Simulation summary

α-cristobalite SiO2(101) with 4.9 single silanols per nm², band of the scissor of CH2 bonded to two C (one mode per cell) at the reacting site before the step O-Ru(EtCp)* + N2H4 → O-Ru(NHNH2)* + EtCpH (earlier: Ru(EtCp)(dmpd) binds at O-H and loses dmpd as Hdmpd; dmpd = 2,4-dimethylpentadienyl), 1.6 nm² cell
functional: rev-vdW-DF2
remark: not checked against measurements
surface-normal component of the infrared intensity per cell: 1.9 km/mol